Computed values

Formula  Case  Functional  Remark  Standard half-cell reduction potential versus SHE [V]
aqueous half-reaction [RuOF4(H2O)] + 2 H⁺ + 2 e⁻ ⇌ [RuF4(H2O)2]  -  LC-ωPBE-D3(BJ)/SMD//B3LYP-D4 with no outer waters  the same calculation in ωB97M-V/SMD missed its lab check; the method's mean absolute error on like measurements is 0.44 V  2.02
the aqueous half-reaction [Cu(C2O4)(H2O)4] + e⁻ ⇌ [Cu(C2O4)(H2O)]⁻ + 3 H2O  ligand, in any protonation state: oxalate  PBE0-D3(BJ)/SMD//B3LYP-D4 with no outer waters and a literature proton hydration energy  the same calculation in ωB97M-V/SMD missed its lab check; the method's mean absolute error on like measurements is 0.38 V  0.07
aqueous half-reaction [Ru(OH)(H2O)5]²⁺ + e⁻ ⇌ [Ru(OH)(H2O)5]⁺  -  PBE0-D3(BJ)/SMD//B3LYP-D4 with no outer waters and a literature proton hydration energy  the same calculation in ωB97M-V/SMD missed its lab check; the method's mean absolute error on like measurements is 0.38 V  -0.18
aqueous half-reaction [IrCl2(H2O)4]²⁺ + e⁻ ⇌ [IrCl2(H2O)4]⁺  -  r2SCAN-D4/SMD//B3LYP-D4 with no outer waters and a literature proton hydration energy  the same calculation in ωB97M-V/SMD missed its lab check; the method's mean absolute error on like measurements is 0.26 V  1.75
aqueous half-reaction [MoO2F3(H2O)]⁻ + e⁻ ⇌ [MoOF3(OH)2]²⁻  -  r2SCAN-D4/SMD//B3LYP-D4 with 12 explicit outer waters  the method's mean absolute error on like measurements is 0.30 V  -0.44
one-electron reduction of [Co(C3H2O4)(H2O)4]⁺ to [Co(C3H2O4)(H2O)4] in aqueous solution  ligand, in any protonation state: malonate  LC-ωPBE-D3(BJ)/SMD//B3LYP-D4 with no outer waters and a literature proton hydration energy  the same calculation in ωB97M-V/SMD missed its lab check; the method's mean absolute error on like measurements is 0.44 V  1.68
the aqueous half-reaction [Ce(HO2)3(H2O)4]⁺ + e⁻ ⇌ [Ce(HO2)3(H2O)3] + H2O  ligand, in any protonation state: peroxide  r2SCAN-D4/SMD//B3LYP-D4 with 12 explicit outer waters  the method's mean absolute error on like measurements is 0.30 V; Ce's f orbital was held fixed, which can move it by several kJ/mol  -0.09
aqueous half-reaction [Cu(CH3O3S)(H2O)5]⁺ + e⁻ ⇌ [Cu(CH3O3S)(H2O)3] + 2 H2O  ligand, in any protonation state: methanesulfonate  PBE0-D3(BJ)/SMD//B3LYP-D4 with no outer waters and a literature proton hydration energy  the same calculation in ωB97M-V/SMD missed its lab check; the method's mean absolute error on like measurements is 0.38 V  0.40
the aqueous half-reaction [Sn(C6H4O2)(OH)2(H2O)2] + 2 H⁺ + 2 e⁻ ⇌ [Sn(C6H4O2)(H2O)2] + 2 H2O  ligand, in any protonation state: catecholate  ωB97M-V/C-PCM//B3LYP-D4 with no outer waters  the same calculation in ωB97M-V/SMD missed its lab check  0.32
aqueous half-reaction [Cu(C5H7NO4)(H2O)3] + e⁻ ⇌ [Cu(C5H7NO4)(H2O)]⁻ + 2 H2O  ligand, in any protonation state: L-glutamate  PBE0-D3(BJ)/SMD//B3LYP-D4 with 12 explicit outer waters  the method's mean absolute error on like measurements is 0.19 V  0.21
aqueous half-reaction [SnF2(OH)2(H2O)2] + 2 e⁻ ⇌ [SnF2(OH)2]²⁻ + 2 H2O  -  LC-ωPBE-D3(BJ)/SMD//B3LYP-D4 with no outer waters and a literature proton hydration energy  the same calculation in ωB97M-V/SMD missed its lab check; the method's mean absolute error on like measurements is 0.44 V  -0.57
aqueous half-reaction [Cu(HS)(H2O)4]⁺ + e⁻ ⇌ [Cu(HS)(H2O)] + 3 H2O  ligand, in any protonation state: sulfide  LC-ωPBE-D3(BJ)/SMD//B3LYP-D4 with no outer waters and a literature proton hydration energy  the same calculation in ωB97M-V/SMD missed its lab check; the method's mean absolute error on like measurements is 0.44 V  0.94
aqueous half-reaction [Ru(C3H4N2)(H2O)5]³⁺ + e⁻ ⇌ [Ru(C3H4N2)(H2O)5]²⁺  ligand, in any protonation state: pyrazole  r2SCAN-D4/SMD//B3LYP-D4 with 12 explicit outer waters  the method's mean absolute error on like measurements is 0.30 V  -0.02
coupled transfer of 2 e⁻ and 2 H⁺ to the [SbCl2(OH)4]⁻ anion in water to form [SbCl2(OH)2]⁻ plus 2 H2O  -  LC-ωPBE-D3(BJ)/SMD//B3LYP-D4 with no outer waters  the same calculation in ωB97M-V/SMD missed its lab check; the method's mean absolute error on like measurements is 0.44 V  0.67
aqueous half-reaction [Cu(SO4)2(H2O)4]²⁻ + e⁻ ⇌ [Cu(SO4)2]³⁻ + 4 H2O  ligand, in any protonation state: sulfate  ωB97M-V/SMD//B3LYP-D4 with no outer waters and a literature proton hydration energy  this method missed its lab check; the method's mean absolute error on like measurements is 0.49 V  0.23
aqueous half-reaction [RuO4] + H2O + H⁺ + e⁻ ⇌ [RuO3(OH)(H2O)]  -  ωB97M-V/C-PCM//B3LYP-D4 with no outer waters  the same calculation in ωB97M-V/SMD missed its lab check  1.22